| crystal | space group | system | theory | remark | result |
|---|---|---|---|---|---|
| initially clean rutile TiO2(110) with 5.2 O atoms per nm² each replaced by 2 Br atoms | - | reaction O(surface) + Br2(g) → 2 Br(surface) + 1/2 O2(g), A = 1.15 nm² per surface cell | r²SCAN+rVV10 | not checked against measurements; a rebuilt layer, which a real surface needn't reach; sensitive to the slab's thickness | coverage-averaged reaction energy, 0 → this coverage 0.88 eV |
| Ta–O bond cleavage in TaO(OH)2-OTaO(OH)2 (a cluster model of Ta2O5) by HF2⁻ in aqueous solution | - | no added explicit water, 1 mol L⁻¹ etchant, pathway initiated by coordination of the incoming group at the metal | ωB97M-V/C-PCM//B3LYP-D4 | this method missed its lab check; in ωB97M-V/SMD it lies below a neighboring minimum, so is no barrier from that side; includes the metal's uptake of water; the metal may hold too few waters; with so few waters the separated reactants lie too high, so the etchant seems too reactive; forms with a further bridge, which can be much lower, were left out | Gibbs free energy of TS2 (Ta–F bond formation with H transfer) relative to the separated reactants at 25 °C -70.8 kJ mol⁻¹ |
| C2H4(a) → 2 CH2(a) over Rh(100) | - | - | r²SCAN+rVV10//rev-vdW-DF2 | not checked against measurements | ΔrE for separately adsorbed species -0.02 eV |
| amorphous 2:1:3 indium-gallium-zinc oxide | - | O atom (bonded to 1 In, 1 Ga and 2 Zn at 1.86 to 2.25 Å), non-defective cell, melt-quench realization 6 | HSE06 on r²SCAN geometries | such values missed their lab check; a learned potential made the glass | electric quadrupole coupling constant C_Q of the O-17 nucleus -2.68 MHz |
| argutite (GeO2) | - | H(i)-N(O), defect charge 0, Cs point symmetry | HSE06 at r²SCAN's lattice | - | H···A distance (A = nearest acceptor faced by the defect H, here O) 1.979 angstrom; N–H bond length at the defect 1.018 angstrom |
| amorphous Ga-Zn mixed oxide with a molar Ga-to-Zn ratio of 5:1 | - | O atom (neighbours Ga at 1.84 Å (which has 3 O), Ga at 1.86 Å (4 O), Zn at 2.04 Å (5 O); 3.13 Å from the defect) at an O vacancy holding one H (charge 0; as H on metal; the missing O was bonded to 3 Ga; nearest metals Ga at 1.5 Å, Ga at 2.9 Å, Ga at 3.1 Å, Ga at 3.2 Å and Ga at 3.3 Å) | LAK on r²SCAN geometries | a learned potential made the glass; this form is never the stable one in HSE06 | site-projected s spin magnetisation (PAW sphere) 0.006 electrons; p-orbital spin population in the atom's PAW sphere 0.069 electrons |
| amorphous In-Zn oxide (In:Zn = 2:1) | - | In atom (bonded to 5 O; 2.49 Å from the defect) at an O vacancy holding one H (charge -1; as H on metal; the missing O was bonded to 2 In and 2 Zn; nearest metals Zn at 2.1 Å, Zn at 2.2 Å, In at 2.5 Å, In at 2.5 Å and In at 3.2 Å) | HSE06 on r²SCAN geometries | such values missed their lab check, which had only other elements; a learned potential made the glass; the structure isn't a minimum in HSE06; it may ionize in a larger cell; metals trap two of the electrons, and in HSE06 such forms are almost never as stable as charge +1; includes a lasting rearrangement of the glass | C_Q(¹¹⁵In) 253 MHz |
| Al vacancy near the interface of Si3N4 on polar Al0.25Ga0.75N surfaces | - | Al0.25Ga0.75N side of interface 1 (metal face (0001), against Si3N4), 3.2 Å deep, coordinated by 4 N | HSE06 | one site in one model; a nearby site is lower; a lower state of another sort isn't counted; the defect moves or rebonds away from this site; this method missed its lab check | ε_vert(-2→-3) − E_VBM(Al0.25Ga0.75N) 3.00 eV; relaxation energy after the vertical transition from charge -2 to -3 0.74 eV; mass-weighted atomic displacement on charge capture or emission, ΔQ (-2/-3) 2.8 amu^½ Å |
| WC | P-6m2 | interstitial F, under 1 bar each of HF and H2, if no compound forms | PBEsol on rescaled r²SCAN geometries | not checked against measurements | base-10 logarithm of the solid solubility of fluorine at 100 °C in atoms per matrix atom -80.0; base-10 logarithm of the solid solubility of fluorine at 400 °C in atoms per matrix atom -46.8; base-10 logarithm of the solid solubility of fluorine at 800 °C in atoms per matrix atom -31.4 |
| diffusion of the pair of substitutional P and a vacancy on Si sites along the (114)[1-10] symmetric tilt grain boundary in C11b MoSi2 | - | - | PBEsol | not checked against measurements | migration barrier along [1-10] 1.74 eV; migration barrier along [22-1] 2.77 eV; lowest activation energy for migration along the boundary minus that in the bulk 0.91 eV; migration barrier in the easiest direction minus the bulk's, plus the segregation energy -1.18 eV |
| amorphous In-Ga oxide (In:Ga = 1:5) | - | Ga atom (with a share of the trapped electrons; neighbours O at 1.89, 1.89 and 1.93 Å; H at 2.02 Å; nearest metal In at 2.70 Å; 1.59 Å from the defect) at an O vacancy holding one H (charge -1; as H on metal; the missing O was bonded to 1 In and 2 Ga; nearest metals Ga at 1.6 Å, Ga at 2.0 Å, In at 2.2 Å, Ga at 3.3 Å and Ga at 3.3 Å) | HSE06 ΔSCF on r²SCAN geometries | not checked against measurements; a learned potential made the glass; metals trap two of the electrons, and in HSE06 such forms are almost never as stable as charge +1; without the cell's charged background, about 0.2 eV higher per unit of positive charge | Ga 2p BE shift vs. mean Ga BE of the defect-free film -0.25 eV |
| first intermediate of Si-O bond rupture by H2O aided by H3PO4 in SiF3-OSi(OH)F2 (cluster representation of SiO2) in water | - | 3 further explicit waters, etchant at 1 mol/L, associative path; at this point: adduct | ωB97M-V/SMD//B3LYP-D4 | - | Si-O WBO (bond to leaving group) 0.67; q_IAO(central Si) 2.06 e; IAO charge on the leaving O -1.03 e |